First-principles data

CuIn2PSe2 [I-4m2, No. 119] by r2SCAN+rVV10 -> one-dimensional rms displacement of Cu atoms at 298 K 0.142 angstrom, one-dimensional rms displacement of In atoms at 298 K 0.113 angstrom, one-dimensional rms displacement of P atoms at 298 K 0.108 angstrom, one-dimensional rms displacement of Se atoms at 298 K 0.108 angstrom
Ca2BiZnO5 [Cmc2_1, No. 36] by r2SCAN -> one-dimensional rms displacement of Ca atoms at 298 K 0.089 angstrom, one-dimensional rms displacement of Bi atoms at 298 K 0.075 angstrom, one-dimensional rms displacement of Zn atoms at 298 K 0.081 angstrom, one-dimensional rms displacement of O atoms at 298 K 0.093 angstrom
CuWO3F2 [P2_1/m, No. 11] by r2SCAN -> one-dimensional rms displacement of Cu atoms at 298 K 0.092 angstrom, one-dimensional rms displacement of W atoms at 298 K 0.065 angstrom, one-dimensional rms displacement of O atoms at 298 K 0.111 angstrom, one-dimensional rms displacement of F atoms at 298 K 0.105 angstrom
LiHgPS4 [I-4, No. 82] by r2SCAN -> one-dimensional rms displacement of Li atoms at 298 K 0.166 angstrom, one-dimensional rms displacement of Hg atoms at 298 K 0.173 angstrom, one-dimensional rms displacement of P atoms at 298 K 0.113 angstrom, one-dimensional rms displacement of S atoms at 298 K 0.144 angstrom
Na3VO4·3H2O [R3, No. 146] by r2SCAN -> one-dimensional rms displacement of Na atoms at 298 K 0.123 angstrom, one-dimensional rms displacement of V atoms at 298 K 0.084 angstrom, one-dimensional rms displacement of O atoms at 298 K 0.112 angstrom, one-dimensional rms displacement of H atoms at 298 K 0.156 angstrom
cupric fluoborate (Cu(BF4)2) [C2/m, No. 12] by r2SCAN+rVV10 -> one-dimensional rms displacement of Cu atoms at 298 K 0.151 angstrom, one-dimensional rms displacement of B atoms at 298 K 0.137 angstrom, one-dimensional rms displacement of F atoms at 298 K 0.163 angstrom
V2MoSiO6 [P1] by r2SCAN+U -> one-dimensional rms displacement of V atoms at 298 K 0.058 angstrom, one-dimensional rms displacement of Mo atoms at 298 K 0.053 angstrom, one-dimensional rms displacement of Si atoms at 298 K 0.055 angstrom, one-dimensional rms displacement of O atoms at 298 K 0.065 angstrom
ordered Mg0.5Cd0.5S [Cm, No. 8] by r2SCAN -> one-dimensional rms displacement of Mg atoms at 298 K 0.118 angstrom, one-dimensional rms displacement of Cd atoms at 298 K 0.129 angstrom, one-dimensional rms displacement of S atoms at 298 K 0.113 angstrom